First-principles data

one chlorine atom introduced into the amorphous TiSi structure, one cell, deepest site, nearby atoms: Ti (2.35, 2.39, 2.49, 2.53, 2.67 Å)
functional: r2SCAN
remark: a most stable site has a host atom moved to another place, and a lower one may have been missed; a learned potential made the glass
q_Bader(Cl): -0.92 e
estimated partial volume per Cl atom: 19.5 Å³
Δr_max over all host atoms (found for Si): 1.58 Å